First-principles data

We ran revPBE on a neutral Sb vacancy (VSb) (site 3 of 3) in a sheet of ScSb3Se2Te4 (20-atom cell, from the pure elements) (remark: doubtful: it includes the strain energy of another functional's geometry) and found that its formation energy E_f is 1.23 eV.

When the (10-10) surface plane of Hf2S (dihafnium sulfide) in P6_3/mmc, no. 194 (11.6 Å film) is calculated with DFT-LDA, the WF is 4.11 eV.

When a freestanding sheet of Ga2TeSe in Cm, no. 8 (1 layer) is calculated with DFT-LDA (remark: doubtful), the conduction band minimum below the vacuum level is 4.03 eV.

When an As dopant on a S site (AsS) (site 4 of 4) in TaMo3S8 in P-6m2, no. 187 (1 in 24) is calculated with PBE+D3(BJ), the cell length a is 3.196 Å, the c-axis lattice parameter is 23.88 Å, the mean distance between the dopant and its 3 nearest neighbours is 2.542 Å and the ΔV_atom/V_atom is -0.108 %.

When a Pb dopant on an In site (PbIn) (next to 1 In and 3 Te) in In3GaTe2Se2 in P3m1, no. 156 (1 in 12) is calculated with PET-OMat-S+D3(BJ) (machine-learned potential), the ΔE_sub is 0.88 eV.

We ran DFT (PBEsol) on a Cd dopant on an In site (CdIn) (site 1 of 2) in InGa2N3 in P3m1, no. 156 (1 in 6) and found that its ΔE_sub is 2.01 eV.

We ran r2SCAN meta-GGA on a neutral Ge vacancy (VGe) (site 2 of 3) in Ge3Si3N8 in Pm, no. 6 (42-atom cell) and found that its net μ_spin per cell is 4 Bohr magnetons and its largest local spin magnetic moment μ_spin is 0.732 Bohr magnetons.

When TiNiGe in Pnma, no. 62 is calculated with PET-OMat-S (machine-learned potential), the E_f is -0.66 eV/atom.

When a neutral P-on-Mn antisite defect (PMn) in K2MnPI in Ima2, no. 46 (30-atom cell, from the pure elements) is calculated with DFT (PBE) (remark: not the ground state), the formation energy E_f is -0.26 eV.

We ran DFT (PBE) on the (10-10) surface of 4H-Cu in P63/mmc (4.5 Å film) (remark: doubtful: the k-mesh, or the interpolation on it, may be too coarse) and found that its density of states N(E) averaged over approximately EF ± 0.2 eV is 0.350 states/eV per atom.

When the (11-20) surface plane of Sm-type metallic lithium (7.7 Å film) is calculated with r2SCAN meta-GGA, the density of states N(E) averaged over approximately EF ± 0.4 eV is 0.468 states/eV per atom.

We ran PET-OMat-S (machine-learned potential) on the (010) surface plane of VCr3B3C in Amm2, no. 38 (4.4 Å film) and found that its E_surf is 3.58 J m⁻².